formula; space group; case; functional; remark; surface energy per unit area [J/m^2]
Ba2Rh; P-3m1; (11-20) surface, 8.8 Å film; r2SCAN+SOC; doubtful: it includes the strain energy of another functional's geometry; 0.37
Sc₆Se₅S(010); C2/m; 17.1 Å thick film; HSE06 hybrid DFT; doubtful: it includes the strain energy of another functional's geometry; 0.79
NbRh3; Pm-3m; (111) surface, 4.4 Å film; mBEEF; doubtful: it includes the strain energy of another functional's geometry; 2.25
In₄GaP₄Sb(100); Imm2; 6.3 Å thick film; HSE12s+SOC; doubtful: it includes the strain energy of another functional's geometry; 0.67
PtAl₃(100); Pnma; 6.8 Å thick film; mBEEF; doubtful: it includes the strain energy of another functional's geometry; 1.35
PdNi₄(100); C2/m; 3.6 Å thick film; MEAM (force field); -; 1.69
PdSe; R3m; (11-20) surface, 21.2 Å film; PET-MAD-S 1.6 (machine-learned potential); -; 0.35
La₆Ag₂Zn(10-10); P-3m1; 14.1 Å thick film; r2SCAN+rVV10; -; 0.93
double perovskite La₂ZnIrO₆(010); -; 5.7 Å thick film; PET-OMat-S (machine-learned potential); -; 1.09
La₃Pt₂Ge₄(010); C2/m; 6.5 Å thick film; HSE12s; doubtful: it includes the strain energy of another functional's geometry; 1.22
Rb₂CaSn₂Se₄(010); C2/m; 8.3 Å thick film; SevenNet-0 (machine-learned potential); -; 0.20
SrCuNiP₂(100); I-4m2; 8.0 Å thick film; HSE06 hybrid DFT; doubtful: it includes the strain energy of another functional's geometry; 1.04